[r²SCAN] Al, no spin: formation energy = 0.00 eV per atom
[r2SCAN+rVV10] CoFe4 in I4/mmm: formation energy = -0.11 eV per atom